Calculated properties

| formula | space group | theory | volume [Å³ per atom] |
|---|---|---|---|
| Ti2Nb2C3N | Cmmm, orthorhombic | GGA-PBEsol | 10.4 |
| Ti3MoRu2 | Cmmm | GGA-PBEsol | 14.5 |
| Ca2ZnO3 | Immm, orthorhombic | GGA-PBEsol | 12.7 |
| MoZnSb | I4mm, tetragonal | r2SCAN meta-GGA | 17.1 |
| Ca3MgCu2 | P4/mmm, tetragonal | PET-OMat-S (machine-learned potential) | 25.3 |
| In2SiS | I-42d, tetragonal | PET-MAD-S 1.6 (machine-learned potential) | 27.0 |
| TaGeSi | Cmmm, orthorhombic | r2SCAN meta-GGA | 15.3 |
| Cs2TaSCl5 | I4mm, tetragonal | GGA-PBEsol | 30.2 |
| GaTeI | P-1 | PET-OMat-S+D3(BJ) (machine-learned potential) | 34.5 |
| ordered Ga0.75Al0.25As0.25Sb0.25P0.5 | Pmm2, orthorhombic | AM05 | 22.8 |
| SnTiSi2O7 | C2, monoclinic | GGA-PBEsol | 11.8 |
| Ti2Mo | P4/mmm, tetragonal | HSE06 hybrid DFT | 16.3 |